Simulation summary

1. wurtzite GaN (No. 186), Mg_Ga–Be_i center, defect charge of +1: DFT (r2SCAN) mean QTAIM charge q(Ga) of 2 atoms 3.2 Å from the centre of the defect 1.62 e, Bader effective charge of an individual Ga atom at a distance of 3.7 Å from the defect center 1.60 e, mean QTAIM charge q(Ga) of 2 atoms 3.9 Å from the centre of the defect 1.61 e, Bader effective charge of an individual Ga atom at a distance of 4.0 Å from the defect center 1.61 e, Bader effective charge of an individual Ga atom at a distance of 4.7 Å from the defect center 1.62 e
2. monoclinic Ga2O3, Zr_Ga–O_i center, net charge +1, Ga and O sites with Ga–O bond lengths of 1.94–2.07 Å (×6) and 1.84–1.94 Å (×3) respectively: DFT (r2SCAN) Bader effective charge of an individual Ga atom at a distance of 2.8 Å from the defect center 1.92 e, mean QTAIM charge q(O) of 2 atoms 2.9 Å from the centre of the defect -1.27 e, Bader effective charge of an individual Ga atom at a distance of 3.0 Å from the defect center 2.00 e, Bader effective charge of an individual O atom at a distance of 3.1 Å from the defect center -1.33 e, mean QTAIM charge q(O) of 2 atoms 3.7 Å from the centre of the defect -1.29 e, Bader effective charge of an individual Ga atom at a distance of 3.9 Å from the defect center 2.00 e